Computed values

Task: estimate the DFT-LDA result for MgHgZnS3 (Imm2) (remark: doubtful).
Answer: average high-frequency dielectric constant 6.551 and orientationally averaged refractive index in the long-wavelength limit 2.559

Q: What does N12-SX give for CaAl2As2 (R-3m)?
A: The theoretical E_gap is 0.62 eV.

Q: What does PBEsol+DMFT give for LaZrCo2 (P4/mmm)?
A: The max. long-lived d moment (PM state) is 0.395 Bohr magnetons, the largest instantaneous d-shell moment m_inst is 1.479 Bohr magnetons and the m*/m_band is 1.558.

Task: estimate the HSE result for Li9NTe3 (Pm-3m).
Answer: theoretical E_gap 2.69 eV

Q: What does HSE06+D3(BJ) give for WSTe (R3m) (at 3 GPa)?
A: The theoretical E_gap is 0.90 eV.

Q: What does BEEF-vdW give for MnSe2 (P63/mmc) (on the lattice of VSe2)?
A: The density of electronic states g(E) within roughly 0.2 eV on either side of the Fermi level is 0.828 states/eV per atom, the spin polarization near EF is -35.43 % and the max. atomic spin moment ms is 2.717 Bohr magnetons.
Measurements on unstrained MnSe2 (pyrite, Pa-3) find an ordered moment of 5 μB (for Mn).

Q: What does GFN1-xTB (tight binding) give for InGaN2 (P3m1)?
A: The volume per atom is 15.0 Å3/atom.

Task: estimate the GGA-PBEsol result for NbVMoO8 (Cm).
Answer: formation energy -2.30 eV/atom

Q: What does optB88-vdW give for Ru2Ni4AlGe5 (I4/mmm) (remark: doubtful: it includes the strain energy of another functional's geometry)?
A: The formation energy is -0.13 eV/atom.

Q: What does GGA-PBEsol give for IrAsTe (P213)?
A: The formation energy is -0.45 eV/atom.

Task: estimate the HSE result for AlGeTe2 (R-3m).
Answer: Debye temperature (elastic) 270.8 K

Task: estimate the GGA-PBEsol result for LaZnIn2 (P4/mmm) (remark: without LO-TO splitting).
Answer: maximum zone-center phonon frequency (no LO-TO splitting) 154 1/cm

Task: estimate the r²SCAN result for TiTaWPt (F-43m).
Answer: electrical resistivity at 300 K 30.9 μΩ·cm

Task: estimate the r2SCAN+rVV10 result for VFe4AlSi2 (R-3m) (-2.25% biaxial strain in the (10-10) plane).
Answer: theoretical smallest direct gap 0.629 eV

Q: What does r²SCAN give for MoAs (P-6m2)?
A: The lattice parameter a is 3.351 angstrom, the cell parameter along the c axis is 3.327 angstrom, the calculated density is 8.772 g/cm^3, the nearest-neighbor distance averaged over all atoms is 2.551 angstrom and the average bond length from As to its 6 closest atoms is 2.551 angstrom.

Task: estimate the r²SCAN result for Ni5Ge (Cmmm).
Answer: lowest optical phonon frequency at Γ (imaginary shown as negative) 165.1 1/cm

Task: estimate the HSE result for La2RuGe (Amm2).
Answer: density of electronic states g(E) within roughly 0.2 eV on either side of the Fermi level 0.311 states/eV per atom, average Fermi velocity 4.493 10⁵ m/s, G_VRH 23.01 GPa, Hill-averaged Young's modulus 61.66 GPa, Poisson's ratio from the Hill-averaged bulk and shear moduli 0.340 and speed of sound (longitudinal, polycrystalline) 3.586 km s⁻¹

Q: What does HSE give for PbSnSe2 (P4/mmm)?
A: The formation energy is -0.50 eV/atom.

Q: What does HSE give for KRbBi2S4 (C2)?
A: The formation energy is -0.80 eV/atom.

Q: What does PET-OMAD-S (machine-learned potential) give for NbMoSi4 (C2/m)?
A: The formation energy is -0.58 eV/atom.

Q: What does GGA-PBEsol give for Rb2TaSBr5 (I4mm)?
A: The C33 is 18.03 GPa, the C44 is 7.74 GPa, the Poisson's ratio from the Hill-averaged bulk and shear moduli is 0.280, the speed of sound (longitudinal, polycrystalline) is 2.186 km s⁻¹, the shear sound speed (polycrystalline) is 1.209 km s⁻¹ and the Debye temperature (elastic) is 127.2 K.

Task: estimate the DFT-LDA result for FrYTe2 (P63/mmc).
Answer: harmonic average of the effective mass of holes over crystal directions 0.392 m0, G_VRH 18.15 GPa, Hill-averaged Young's modulus 45.97 GPa, C11 49.93 GPa and C12 20.66 GPa

Task: estimate the r2SCANh result for CdHgBe4S6 (P3m1).
Answer: theoretical E_gap 1.48 eV

Q: What does GGA-PBEsol give for B19 NbPt?
A: The lowest optical phonon frequency at Γ (imaginary shown as negative) is 90.95 1/cm.